Simulation summary

With HSE06 hybrid DFT, we obtain for a •Si≡C_3 centre near the polar-face 4H-SiC/SiO2 interface (0.8 Å into the 4H-SiC from interface 1, the Si face, (0001), of 4H-SiC against SiO2, total charge 0, reaction: Si-H + H2O → Si-OH + H2) (remark: one path at one site in one model; not checked against measurements) an E(initial) w.r.t. isolated passivated site (q = 0) + gas-phase H2O of -0.18 eV, a transition-state energy relative to the isolated neutral passivated site and gas-phase H2O of 1.89 eV and a ΔE of the final state (reference: passivated site alone at q = 0 and free H2O) of -0.18 eV.